Calculated properties

* hcp Mg (P63/mmc), -3.6% uniaxial strain along [11-20], other dimensions held: PBEsol intrinsic resistivity at 300 K 3.5 uOhm cm; vs observed: unstrained Mg (hcp, P63/mmc): resistivity = 4.35 μΩ cm (293 K, given as conductivity)
* AuPbSnI7 (No. 1): SG4 E_form -0.49 eV per atom
* InGa4P5 (I-4m2): PBEsol electron effective mass m* 0.16 m₀
* Hf2Ti2CN3 (Pmmm): PBEsol θ_D from elastic constants 657.3 K